Calculated properties

monoclinic (P21/c) ZrO2 with Ta on 12.5% of the cation sites and N on 6.25% of the anion sites, stress-free, one quasi-random Zr28Ta4O60N4 cell
functional: r²SCAN+rVV10
remark: not checked against measurements
mean optical permittivity: 5.21

the gas-phase protolysis TiF4 + HCOOH → Ti(HCOO)F3 + HF
functional: PW6B95-D3(BJ)//ωB97X-D3(BJ)
remark: the same calculation in ωB97M-V missed its lab check on transition metals' reaction enthalpies
reaction enthalpy at 298 K: 38.3 kJ/mol

polar orthorhombic (Pca21) Hf0.5Zr0.5O2 with Gd on 6.25% of the cation sites, Sc on 6.25% of the cation sites and compensating vacancies on 3.12% of the O sites, stress-free, one quasi-random Hf14Zr14Gd2Sc2O62 cell, uniform polarization reversal with oxygen crossing the cation planes, through Pbcm
functional: HSE06 on r²SCAN+rVV10 geometries
remark: not checked against measurements; the polar phase is strongly distorted
switching barrier: 178.0 meV per formula unit

Si(100)-(2×1), with one F on each dimer atom, etch step F2(g) → F (on a further Si) + F (on its neighbour Ge and a further Si), with the surface's Ge-Si parted (the first reaction of F2 near the Si-Ge back bond of (*Ge)(*Si)SiF2; once the site has reacted with 1 F2; Ge in place of one of the site's Si neighbours), 1.18 nm² cell
functional: transition-state theory on RPBE//r²SCAN+rVV10
remark: r2SCAN+rVV10 missed its lab check on barriers; another bond may react more easily; the saddle may be that of another motion
log10 of the rate of crossing the barrier in s⁻¹ (from the gas at 1 Torr, per free site, 25 °C): -1.2
log10 of the rate of crossing the barrier in s⁻¹ (from the gas at 1 Torr, per free site, 250 °C): 0.9
log10 of the rate of crossing the barrier in s⁻¹ (from the gas at 1 Torr, per free site, 600 °C): 2.1

N vacancy near the Si3N4/polar-GaN interfaces, interface 1: Ga-polar GaN(0001) against Si3N4, site 3.9 Å into GaN with 4 Ga neighbours
functional: HSE06 hybrid DFT
remark: one site in one model; a metastable level; this method missed its lab check
vertical level above valence band of GaN (charge +2 to +1): 1.36 eV
relaxation energy after the vertical transition (charge +2 to +1): 0.94 eV
mass-weighted displacement ΔQ between the charge states (+2/+1): 3.7 amu^½ Å

monoclinic (P21/c) Hf0.5Zr0.5O2 with Ga on 6.25% of the cation sites and compensating vacancies on 1.56% of the O sites, clamped to the polar phase's (001) plane at -1% biaxial strain, in its own lowest orientation, one quasi-random Hf15Zr15Ga2O63 cell
functional: HSE06 on r²SCAN+rVV10 geometries
remark: not checked against measurements
highest filled level relative to the polar Pca21 film's (aligned at the anions): -0.09 eV
lowest empty level relative to the polar Pca21 film's (aligned at the anions): 0.11 eV

bare TiN(100) slab, reaction [C4H9S]* + MoCl5 → Cl* + [C4H9S]MoCl4* at a full inhibitor layer of butanethiol (bound by BuSH → C4H9S* + ½ H2; 5.6 per nm²), A = 1.78 nm², P = 10 Pa
functional: transition-state theory on rev-vdW-DF2//r²SCAN+rVV10
remark: not checked against measurements; from a constrained structure, not a true saddle; in the adsorbed product the ligand only bridges to the surface; other bonds change too; the adsorbed precursor is ionized, so this holds only at about one per cell; the product can fall back, so it assumes a further step that takes 1 s; the reference layer relaxed to a lower form; the top may be a constrained point on the way into the layer; with estimated vibrations
log10 of the net rate per site in s⁻¹, ignoring competing reactions (250 °C): -24.2
log10 of the net rate per site in s⁻¹, ignoring competing reactions (400 °C): -22.2
log10 of the net rate per site in s⁻¹, ignoring competing reactions (550 °C): -20.8

clean (100) surface of MgO, surface Mg atom (bonded to 4 O, and to 2 F of the adsorbate; 0.2 Å above the adsorbate-free surface's top heavy atom) beside reacted F2 (split into 2 × F (on Mg)), coverage = 0.71/nm2
functional: HSE06 ΔSCF on r²SCAN+rVV10 geometries
remark: its lab check passed, but had no case like this; its calibration, in a metal, may not carry over; other products may be lower
core-level Mg 2p3/2 binding energy (from the vacuum level of the adsorbate-free surface, calibrated to one measured line): 54.20 eV